Simulation summary

We ran r²SCAN + T-matrix and Boltzmann transport on the point defect Co$_{\mathrm{C}}$ in 4H-silicon carbide (4H polytype, C k site, charge state +1, off-site Co resembling an interstitial-vacancy pair, free-carrier scattering neglected, defect concentration 1×10²⁰ cm⁻³, directionally averaged) (remark: this method missed its lab check on dopants that give free carriers; the defect's scattering is probably a little low) and found that its κ$_{ph}$ at 300 K for a 20 nm phonon-boundary scattering length is 22.3 W/m·K, its κ$_{ph}$ at 300 K for a 100 nm phonon-boundary scattering length is 42.2 W/m·K and its κ$_{ph}$ at 300 K for a 1000 nm phonon-boundary scattering length is 65.5 W/m·K.